When Sb/Ir(111) (single adatom) is calculated with r2SCAN+rVV10, the shortest adatom–Ir bond length at the saddle point of the hop with the lowest activation energy is 2.55 Å, the vertical distance above the clean surface's outermost atom at the saddle of the minimum-barrier hop is 2.13 Å, the q_Bader(TS), lowest-barrier hop is 0.57 e and the magnitude of the adatom's Hirshfeld magnetic moment (spin only) at the easiest hop's transition state is 0.00 μB.